First-principles data

DFT (r2SCAN) gives tetragonal Hf4NbC5 (I4/m) a color coordinate L* of 70, an a* (CIELAB colour) of 0.00, a b* of 2 and a metric chroma C*_ab of 2.
DFT (r2SCAN) gives Ta2Ni3Ga (P63/mmc) a color coordinate L* of 80, an a* (CIELAB colour) of 0.00, a b* of -1 and a metric chroma C*_ab of 1.
DFT (r2SCAN) predicts that tetragonal Y2ZrIr4Ga3 (P-4m2) has a color coordinate L* of 74, an a* (CIELAB colour) of 2, a b* of -4 and a metric chroma C*_ab of 5.
DFT (r2SCAN) predicts that Ca3Ni2In5 (P4/mbm) has a color coordinate L* of 82, an a* (CIELAB colour) of 0.00, a b* of 2 and a metric chroma C*_ab of 2.
DFT (r2SCAN) gives CaCd2 (Imma) a color coordinate L* of 86, an a* (CIELAB colour) of -1, a b* of 4 and a metric chroma C*_ab of 4.
DFT (r2SCAN) gives orthorhombic Ca3AgIn (Cmcm) a color coordinate L* of 82, an a* (CIELAB colour) of 7, a b* of 24 and a metric chroma C*_ab of 25.
r2SCAN+rVV10 gives Sr6P2ON (C2/m) a color coordinate L* of 49, an a* (CIELAB colour) of -1, a b* of -15 and a metric chroma C*_ab of 15.
DFT (r2SCAN) gives cubic La3Ru4Ga4 (I-43m) a color coordinate L* of 73, an a* (CIELAB colour) of 2, a b* of -5 and a metric chroma C*_ab of 6.
DFT (r2SCAN) gives Sc5IrCu4 (P4/mmm) a color coordinate L* of 69, an a* (CIELAB colour) of 5, a b* of 11 and a metric chroma C*_ab of 13.
DFT (r2SCAN) predicts that tetragonal SrPd2AuGe (P4/nmm) has a color coordinate L* of 79, an a* (CIELAB colour) of 2, a b* of 5 and a metric chroma C*_ab of 5.
DFT (r2SCAN) gives YMgNi2 (Amm2) a color coordinate L* of 79, an a* (CIELAB colour) of 1, a b* of 4 and a metric chroma C*_ab of 4.
DFT (r2SCAN) predicts that Nb3WRe (Cmcm) has a color coordinate L* of 81, an a* (CIELAB colour) of 2, a b* of 1 and a metric chroma C*_ab of 2.